Computed values

r2SCAN meta-GGA gives cubic ZnSi64 in No. 215 a bulk over shear modulus of 1.61, a longitudinal sound speed of 8.52 km/s, a transverse sound speed of 4.96 km/s, a mean sound speed of 5.50 km/s, a Debye temperature of 604 K and a minimum lattice thermal conductivity of 1.4 W/(m K).
r2SCAN meta-GGA predicts that triclinic La5MgRe3O16 in No. 2 has a bulk over shear modulus of 2.24, a longitudinal sound speed of 5.49 km/s, a transverse sound speed of 2.90 km/s, a mean sound speed of 3.25 km/s, a Debye temperature of 412 K and a minimum lattice thermal conductivity of 1.1 W/(m K).
r2SCAN meta-GGA gives monoclinic Sr2Ru2CP2 in No. 12 (remark: metallic, and in good metals electrons carry most of the heat) a bulk over shear modulus of 1.85, a longitudinal sound speed of 5.23 km/s, a transverse sound speed of 2.93 km/s, a mean sound speed of 3.26 km/s, a Debye temperature of 364 K and a minimum lattice thermal conductivity of 0.87 W/(m K).
r2SCAN meta-GGA predicts that tetragonal Ti3Pd5 in No. 123 (remark: metallic, and in good metals electrons carry most of the heat) has a bulk over shear modulus of 3.65, a longitudinal sound speed of 5.14 km/s, a transverse sound speed of 2.30 km/s, a mean sound speed of 2.60 km/s, a Debye temperature of 311 K and a minimum lattice thermal conductivity of 0.88 W/(m K).
r2SCAN meta-GGA predicts that monoclinic Sr2InRhO6 in No. 14 has a bulk over shear modulus of 2.40, a longitudinal sound speed of 6.17 km/s, a transverse sound speed of 3.19 km/s, a mean sound speed of 3.57 km/s, a Debye temperature of 452 K and a minimum lattice thermal conductivity of 1.3 W/(m K).
r2SCAN meta-GGA predicts that monoclinic LaYPd in No. 14 (remark: metallic, and in good metals electrons carry most of the heat) has a bulk over shear modulus of 3.23, a longitudinal sound speed of 3.28 km/s, a transverse sound speed of 1.54 km/s, a mean sound speed of 1.73 km/s, a Debye temperature of 168 K and a minimum lattice thermal conductivity of 0.38 W/(m K).
r2SCAN meta-GGA gives cubic RbEuIrH6 in No. 216 a bulk over shear modulus of 2.36, a longitudinal sound speed of 3.10 km/s, a transverse sound speed of 1.61 km/s, a mean sound speed of 1.80 km/s, a Debye temperature of 225 K and a minimum lattice thermal conductivity of 0.62 W/(m K).
r2SCAN meta-GGA predicts that ilmenite lithium niobate has a bulk over shear modulus of 2.22, a longitudinal sound speed of 5.73 km/s, a transverse sound speed of 3.04 km/s, a mean sound speed of 3.39 km/s, a Debye temperature of 453 K and a minimum lattice thermal conductivity of 1.3 W/(m K). When LiNbO3 (R3c) is measured, the longitudinal speed of sound is 7.36 km/s (thickness mode of piezoelectric plate), the transverse speed of sound is 3.57 km/s and the Debye temperature is 571 K (single crystal, from elastic constants, niobium-rich crystal, from measured elastic constants).
r²SCAN+U gives monoclinic chromium metaphosphate in No. 15 a bulk over shear modulus of 1.33, a longitudinal sound speed of 7.00 km/s, a transverse sound speed of 4.29 km/s, a mean sound speed of 4.73 km/s, a Debye temperature of 611 K and a minimum lattice thermal conductivity of 1.6 W/(m K).
r2SCAN meta-GGA predicts that monoclinic LaYNi in No. 11 (remark: metallic, and in good metals electrons carry most of the heat) has a bulk over shear modulus of 2.00, a longitudinal sound speed of 3.27 km/s, a transverse sound speed of 1.79 km/s, a mean sound speed of 2.00 km/s, a Debye temperature of 199 K and a minimum lattice thermal conductivity of 0.43 W/(m K).
r2SCAN meta-GGA predicts that cubic NbCoNiZn in No. 216 (remark: metallic, and in good metals electrons carry most of the heat) has a bulk over shear modulus of 2.12, a longitudinal sound speed of 5.92 km/s, a transverse sound speed of 3.19 km/s, a mean sound speed of 3.56 km/s, a Debye temperature of 450 K and a minimum lattice thermal conductivity of 1.2 W/(m K).
r²SCAN+rVV10 predicts that orthorhombic CsPtO2 in No. 63 has a bulk over shear modulus of 2.69, a longitudinal sound speed of 2.83 km/s, a transverse sound speed of 1.41 km/s, a mean sound speed of 1.58 km/s, a Debye temperature of 164 K and a minimum lattice thermal conductivity of 0.38 W/(m K).
r2SCAN meta-GGA predicts that monoclinic Ca2BiIrO6 in No. 14 has a bulk over shear modulus of 2.80, a longitudinal sound speed of 5.24 km/s, a transverse sound speed of 2.58 km/s, a mean sound speed of 2.89 km/s, a Debye temperature of 365 K and a minimum lattice thermal conductivity of 1.0 W/(m K).
r2SCAN meta-GGA predicts that hexagonal ZrNiAl in No. 189 (remark: metallic, and in good metals electrons carry most of the heat) has a bulk over shear modulus of 1.91, a longitudinal sound speed of 6.38 km/s, a transverse sound speed of 3.55 km/s, a mean sound speed of 3.95 km/s, a Debye temperature of 468 K and a minimum lattice thermal conductivity of 1.2 W/(m K).
r²SCAN+U predicts that orthorhombic Sr2MnGaO5 in No. 69 has a bulk over shear modulus of 2.01, a longitudinal sound speed of 6.20 km/s, a transverse sound speed of 3.40 km/s, a mean sound speed of 3.79 km/s, a Debye temperature of 475 K and a minimum lattice thermal conductivity of 1.3 W/(m K).
r2SCAN meta-GGA gives tetragonal Ba3Ca12Mg in No. 123 (remark: metallic, and in good metals electrons carry most of the heat) a bulk over shear modulus of 2.42, a longitudinal sound speed of 3.32 km/s, a transverse sound speed of 1.72 km/s, a mean sound speed of 1.92 km/s, a Debye temperature of 160 K and a minimum lattice thermal conductivity of 0.30 W/(m K).